DFT results

When ilmenite silver bismuthate (ε = +3.6% along [0001], all other strain components zero) is calculated with PET-OMat-S (machine-learned potential), the E_strain is 4.486 meV atom⁻¹ and the uniaxial stress (+ tensile, − compressive) is 2.464 GPa. When Hg3Zn2Se2Te3 (R3m) (+2.4% uniaxial strain along [11-20]) is calculated with PET-OMAD-S (machine-learned potential), the E_strain is 1.870 meV atom⁻¹ and the uniaxial stress (+ tensile, − compressive) is 0.872 GPa.